First-principles data

Formula & Space group & System & Functional & Remark & Result & experiment \\
\hline
LaYGeBr2 & R3m & - & G₀W₀@r2SCAN & - & minimum over k of E_c(k) − E_v(k) in r2SCAN-based G0W0 1.06 eV; difference between the direct and fundamental band gaps (G0W0 from r2SCAN) 0.24 eV & - \\
Ba2Yb(BO3)2 & C2/m & - & r²SCAN & - & bulk modulus B_0 88 GPa & - \\
Ti6Mn7H2 & C2/m & double counting: fixed, kelvin: 600 & PBEsol+DMFT at 600 K with a fixed double counting & - & proportion of states on the magnetic ions at the poorer edge of the DMFT band gap, defined as 0 if the gap is absent or set by a broad band 0.0 % & - \\
NaCuI2 & I-42d & - & HSE06 & - & theoretical E_g 3.20 eV & - \\
Na3Fe2CrO6 & C2/m & - & r2SCAN+U & - & theoretical E_g (direct) 1.85 eV & - \\
NH4TiOF3 & Pma2 & - & r2SCAN+rVV10 & - & average volume per atom 8.8 Å³/atom & - \\
RbCuThTe3 & Cmcm & gap: HSE06, wavelength: 589, thickness: 500 & r2SCAN+rVV10 with independent particles and HSE06's gap, where absorption reaches 1 per μm & by direct transitions alone, 0.47 eV above the indirect gap & photon energy at α = 1 × 10⁴ cm⁻¹ 2.16 eV & - \\
PtThO & I4_1/amd & - & r²SCAN & - & theoretical E_g 0.00 eV & - \\
Li5SiN3 & C222_1 & - & r²SCAN & - & average volume per atom 8.5 Å³/atom & - \\
Lu2(O2)3 & P6_3/mmc & - & r²SCAN & - & theoretical density 4.04 g cm⁻³; E_hull (compound itself excluded from the hull) 601 meV per atom; cohesive energy of the solid 5.03 eV/atom & - \\
LiIrTe4 & P2_1/c & - & r²SCAN & - & average volume per atom 24.8 Å³/atom & - \\
CsPrZnTe3 & Cmcm & - & r²SCAN & 4f levels left out & theoretical E_g 1.73 eV & band gap = 2.12 eV (orthorhombic, approximate) \\
SrBiO2Cl & Cmcm & - & r2SCAN+U & - & net spin moment 0.00 μ_B/atom & - \\
CuClF & P21 & - & r²SCAN & - & ΔE_f -1.22 eV/atom & - \\
RuP3 & P-1 & - & r²SCAN & - & average volume per atom 15.5 Å³/atom & - \\
Na3B2Cl9 & P-1 & - & r2SCAN+rVV10 & - & net spin moment 0.00 μ_B/atom & - \\
MgTiN2 & R-3m & - & r2SCANh & - & average volume per atom 9.7 Å³/atom & - \\
Li3Mn4As4 & P-42m & - & r²SCAN & - & ΔE_f -0.59 eV/atom & - \\
BaAgAs & P6_3/mmc & - & HSE06 & - & theoretical E_g (direct) 0.61 eV & - \\
Lu3Au4Al2Ge3 & P-43m & - & the learned potential PET-MAD, at its own relaxed structure and not DFT's & - & equilibrium volume predicted by a machine-learned interatomic potential 21.21 Å³/atom; MLFF-predicted E_form after MLFF relaxation -0.550 eV/atom; ML-potential decomposition energy (negative if stable, all structures relaxed with the same potential) 161 meV per atom & - \\
rhombohedral BiFeO3 & R3c & - & r2SCAN+U & - & theoretical E_g 2.58 eV & - \\
HfMoB2 & Amm2 & (111) surface & r²SCAN & - & surface energy per unit area 2.99 J/m2 & - \\
NiMnAc2O6 & R-3 & - & PBE+U & - & ΔE_f -2.70 eV/atom & - \\
CsZn2AlTe4 & P2 & - & r²SCAN & - & ΔE_f -0.72 eV/atom & - \\